{"compound": "V2Ru", "space_group": "P-3m1", "method": "SevenNet-l3i5 (machine-learned potential)", "arithmetic mean of the Voigt and Reuss shear moduli [GPa]": 41.09, "Young's modulus E in the Hill approximation [GPa]": 115.9, "C11 [GPa]": 338.1, "C12 [GPa]": 209.0, "C13 [GPa]": 133.2, "C33 [GPa]": 325.3}
{"compound": "alpha-yttrium sulfide fluoride", "method": "PBEsol", "arithmetic mean of the Voigt and Reuss shear moduli [GPa]": 61.80, "Young's modulus E in the Hill approximation [GPa]": 157.3, "C11 [GPa]": 191.8, "C12 [GPa]": 77.25, "C13 [GPa]": 78.47}